Crystal  Symmetry  Theory  Remark  E_form [eV atom⁻¹]
Pb₂SSe₂Sn  P3̄m1  DFT-LDA  doubtful: it includes the strain energy of another functional's geometry  -0.52
In₆Sc₅Ti  Immm  MACE-MPA-0 (machine-learned potential)  -  -0.38
Cr₅Ge₂Mn₃Si₂W₄  Fmm2  r²SCAN  -  0.07
Ba₄SeTe₃  Im3̄m  r²SCAN  -  -1.99
Lu2HfIn5  Cmmm  GGA-PBEsol  -  -0.32
SSe₃SiSn₂  Cm  HSE  -  -0.44
Ta5Nb4Pt  P4/mmm  GGA-PBEsol  -  -0.14
O₈TaTiZr₂  C222  SevenNet-l3i5 (machine-learned potential)  -  -3.09
Cs2AlGaC4O12  P-1  HSE  -  -1.86
SiSn  P3̄m1  GGA-PBEsol  -  0.13
CuIrSrZn  R3m  PET-MAD-S 1.6 (machine-learned potential)  -  -0.27
AgIn₃La₃Rh₂  P6̄2m  HSE  doubtful: it includes the strain energy of another functional's geometry  -0.76